Calculated properties

interfacial F in the Rh(111)/Ta-TaN(0001) coincidence interface (Ta-terminated TaN, WC structure type), most stable interstitial site, one solute atom per 1.00 nm², matched at 16:13 surface cells, rotated by 13.9°, TaN strained by 1.5% and 1.5%
functional: r2SCAN
remark: not checked against measurements; an idealized interface, with no sites tried inside the TaN
solute binding energy relative to a substitutional site in bulk Rh, negative if bound: -2.96 eV

gas-phase dissociative electron attachment e⁻ + MoCl5(NHMe) → MoCl4(NHMe)⁻ + Cl
functional: B2GP-PLYP-D3(BJ)//ωB97X-D3(BJ)
remark: not checked against measurements
thermodynamic threshold energy at 0 K: -1.82 eV

Mo (space group Im-3m), step along [0-11] (that of faces tilted towards (100)) on the (211) surface, unreconstructed, one layer high, from the vicinal (411) surface with terraces 4.5 Å wide, for the Mo atom with 7 neighbours within 3.25 Å
functional: PBEsol
outward relaxation perpendicular to the vicinal surface relative to the bulk-terminated position: -0.20 Å
average relative bond-length change Δd/d_bulk: -3.3 %
centre of gravity of the occupied d states referenced to the Fermi energy: -2.07 eV

amorphous gallium zinc oxide with an atomic Ga:Zn ratio of 5:1, Ga atom (bonded to 5 O; 3.21 Å from the defect) at an O vacancy (charge 0; the missing O was bonded to 3 Ga; nearest metals Ga at 1.4 Å, Ga at 1.5 Å, Ga at 2.1 Å, Ga at 3.2 Å and Ga at 3.3 Å)
functional: HSE06 on r²SCAN geometries
remark: such values missed their lab check; a learned potential made the glass
quadrupole interaction constant C_Q of the ⁷¹Ga nucleus: 22.6 MHz